1. silicon (Si), As-Sb pair (As_Si–Sb_Si), charge 0, atom: Sb with 3 Si at 2.56 to 2.57 Å and 1 As at 3.26 Å, part of the defect: HSE06 ΔSCF on r2SCAN geometries (remark: such values missed their lab check, which had only other elements; one k-point can split like atoms by about 0.3 eV) Sb 3d XPS chemical shift vs. Sb on the Si site (q = +1) -1.16 eV